First-principles data

We ran DFT-PBEsol on Cl substituting for C in Ti4C3N (space group Pm-3m) (1 in 12) and found that its a-axis lattice constant is 4.316 Å, its ⟨d_NN⟩ (dopant site, 6-fold coordination) is 2.337 Å and its relative change in mean atomic volume is 3.246 %. When a Cl_Se center in a sheet of MoSSe (25% Cl-doped) is calculated with DFT-PBEsol (remark: doubtful), the workfunction is 3.99 eV. When Zn substituting for In (next to 1 In and 3 Te) in In2TeSe (space group R3m) (under -4.5% of biaxial strain in the (0001) plane (on the ordered crystal's own axes), 25% Zn) is calculated with LDA (VWN), the calculated largest E_g near the Fermi energy is 0.257 eV and the calculated energy gap between occupied and unoccupied states is 0.000 eV. When a (010) film of LiBC5 (about 12 Å thick ({10-10} on the underlying hexagonal axes), with Si for the outermost C) is calculated with DFT-PBE, the workfunction is 3.83 eV. We ran PET-MAD-S 1.6 (machine-learned potential) on In5P2Sb3 (space group Imm2) and found that its shear modulus (VRH average) is 23.71 GPa, its Young's modulus E in the Hill approximation is 61.42 GPa, its Hill-averaged Poisson ratio is 0.295, its calculated Vickers hardness (empirical relation) is 3.581 GPa, its longitudinal wave speed c_L in a polycrystal is 3.893 km/s and its transverse elastic wave velocity in the polycrystal is 2.099 km/s. When the (11-20) surface plane of Cd2HgS2Te (space group P3m1, trigonal) (8.6 Å thick film) is calculated with SCAN, the valence band maximum below the vacuum level is 5.78 eV. When a Va_Zn (q = 0) center in Cd2ZnS3 (space group Imm2, orthorhombic) (30-atom supercell) is calculated with r2SCAN+D4 (remark: doubtful: the moment doesn't fit the electron count, so bands are partly filled on this k-mesh), the net μ_spin per cell is 1.302 Bohr magnetons and the highest spin moment of any atom is 0.172 Bohr magnetons. When the (100) surface of TiZnTe4 (space group P2/m) (17.7 Å film) is calculated with DFT-PBEsol, the surface energy γ is 0.07 J m⁻².